DFT results

Task: estimate the r2SCAN meta-GGA result for a Ti–Ca defect pair (TiAl–CaAl) in wurtzite aluminum nitride (P6$_{3}$mc) (net charge 0 e) (remark: such values missed their lab check).
Answer: initial-state N 1s core-level binding energy shift relative to the pristine crystal for an atom 4.3 Å from the defect center 0.41 eV

Task: estimate the r2SCAN meta-GGA result for a Be–In defect pair ($\mathrm{Be_{i}}$–$\mathrm{In_{Ga}}$) in α-gallium nitride (net charge +2 e) (remark: such values missed their lab check).
Answer: initial-state N 1s core-level binding energy shift relative to the pristine crystal for an atom 0.3 Å from the defect center 1.30 eV, average change in nitrogen 1s binding energy from its perfect-crystal value for 2 atoms 3.0 Å from the defect center (initial-state approximation) 1.40 eV, initial-state N 1s core-level binding energy shift relative to the pristine crystal for an atom 3.2 Å from the defect center 0.59 eV, average initial-state N 1s core-level shift (CLS, binding-energy scale) from pristine bulk for 2 atoms in the shell 3.3 Å from the defect center, lower in value of the shell's 2 environments 0.55 eV, N 1s BE shift vs. defect-free bulk in the initial-state approximation (single atom 3.3 Å from the defect centre, higher-valued of 2 environments at this distance) 0.78 eV and initial-state N 1s core-level binding energy shift relative to the pristine crystal for an atom 4.6 Å from the defect center 0.77 eV